calcium zinc antimonide (CaZn$_2$Sb$_2$) (space group No. 164), Al substituting for Zn, 1 in 12 by PET-OMat-S (machine-learned potential) -> substitution energy E$_{sub}$ 0.27 eV
zincblende CdTe, P substituting for Te, 1 in 16 by PBEsol (remark: doubtful: it includes the strain energy of another functional's geometry) -> substitution energy E$_{sub}$ 1.27 eV
Ge$_3$C$_5$ (space group No. 215), As substituting for Ge, 1 in 24 by PBE -> substitution energy E$_{sub}$ 1.80 eV
potassium sodium chloride (KNa$_4$Cl$_5$) (space group No. 12), Li substituting for Na (site 1 of 2), 1 in 12 by PBE (remark: doubtful: it relaxed to a cell whose proportions differ from the given one's by over 8%) -> substitution energy E$_{sub}$ 0.18 eV
In$_2$Al$_2$AsSb$_3$ (space group No. 25), Ti substituting for In (next to 2 As and 2 Sb), 1 in 8 by LDA (remark: doubtful: it includes the strain energy of another functional's geometry) -> substitution energy E$_{sub}$ 0.84 eV
magnesium mercury selenide (MgHgSe$_2$) (space group No. 160), Te substituting for Se (next to 1 Hg and 3 Mg), 1 in 14 by PBEsol -> substitution energy E$_{sub}$ 0.64 eV
InGaSSe (space group No. 8), Sb substituting for S, 1 in 9 by PBEsol+D3(BJ) (remark: doubtful: it includes the strain energy of another functional's geometry) -> substitution energy E$_{sub}$ 2.45 eV
HfSn$_2$S$_5$Se (space group No. 156), Te substituting for Se, 1 in 4 by PBE+D3(BJ) -> substitution energy E$_{sub}$ 0.77 eV
Ge$_3$Si$_3$N$_8$ (space group No. 174), In substituting for Si, 1 in 6 by r2SCAN (remark: doubtful: it includes the strain energy of another functional's geometry) -> substitution energy E$_{sub}$ 5.67 eV
vanadium silicide (VSi$_2$) (space group No. 151), Bi substituting for Si, 1 in 18 by PBE -> substitution energy E$_{sub}$ 3.62 eV
intermetallic CuAl$_3$ (space group No. 12), B substituting for Al (next to 9 Al and 3 Cu), 1 in 27 by SCAN (remark: doubtful: it includes the strain energy of another functional's geometry) -> substitution energy E$_{sub}$ 2.12 eV
Ba$_4$Se$_3$S$_5$ (space group No. 1), As substituting for S (site 4 of 5), 1 in 15 by r²SCAN+rVV10 (remark: doubtful: it includes the strain energy of another functional's geometry) -> substitution energy E$_{sub}$ 1.72 eV
Pb$_2$SSe (space group No. 166), Cl substituting for S, 1 in 7 by PBE -> substitution energy E$_{sub}$ -0.25 eV
Li2TaNbO6 (space group R3), Mn substituting for Li (site 1 of 2), 1 in 8 by PBE -> substitution energy E$_{sub}$ 2.99 eV
rocksalt CsCl, K substituting for Cs, 1 in 16 by SevenNet-0 (machine-learned potential) -> substitution energy E$_{sub}$ -0.01 eV
titanium nickel silicide (TiNiSi$_2$) (space group No. 47), Co substituting for Ni, 1 in 8 by r2SCAN -> substitution energy E$_{sub}$ 0.32 eV